crystal; space group; system; theory; remark; result
ScIr3B2; P6/mmm; substitutional magnesium impurity at the scandium site, 16.7% Mg doping; r2SCAN; doubtful: the cell's symmetry or starting geometry may have kept it from a lower structure; density of states within about 0.4 eV of the Fermi level 0.262 states/eV per atom
RhHg2; P4/mmm; substitutional magnesium impurity at the mercury site, 1-in-16 replacement; HSE06; -; density of states within about 0.4 eV of the Fermi level 0.284 states/eV per atom
Pb4Sn4S4TeSe3; Cm; -; N12; doubtful: the gap is so narrow that the bands may be inverted; hole mass (harmonic mean over directions) 0.123 m_e
BiTeS(110) slab; C2/m; 12.3 Å thick layer; r2SCAN; doubtful: it includes the strain energy of another functional's geometry; surface energy 0.26 J/m²
ordered Mg0.5Cd0.25Zn0.25O; Pm; neutral oxygen vacancy (site 6 of 8), vs. pure elements, 64 atoms/cell; MACE-MPA-0+D3(BJ) (machine-learned potential); -; defect formation energy 5.01 eV
FrTl3I4; Cmmm; substitutional indium impurity at the thallium site (site 1 of 2), 1-in-12 replacement; r2SCAN+rVV10; doubtful: it includes the strain energy of another functional's geometry; substitution energy 0.50 eV
Ir7Pt; Fm-3m; neutral iridium vacancy (next to 10 Ir and 2 Pt), 32-atom cell, Ir-rich growth conditions; HSE06; doubtful: it includes the strain energy of another functional's geometry; defect formation energy 1.41 eV
Al2SSe2; Imm2; (100) surface, 11.4 Å film; HISS; doubtful: it includes the strain energy of another functional's geometry; surface energy 0.48 J/m²
Cd3ZnS3Te; P1; neutral Te vacancy (next to 2 Cd and 2 Zn), 32-atom cell, from the pure elements; PET-OMat-S+D3(BJ) (machine-learned potential); -; defect formation energy 2.44 eV
Ni3PtAg2Cu2Al8; Fmm2; -; r2SCAN; -; mean distance from Ni to its 12 nearest neighbours 2.626 Å
ordered WS0.5Te1.5; Pmn2_1; neutral tungsten vacancy (next to 3 S and 3 Te), 24-atom supercell; DD-RSH-CAM; doubtful; "computed widest gap near the Fermi level 0.436 eV; computed gap between filled and empty levels 0.436 eV"
Ag3Zn2F8(010) slab; C2/m; 9.6 Å thick layer; r2SCAN; doubtful: it includes the strain energy of another functional's geometry; surface energy 0.40 J/m²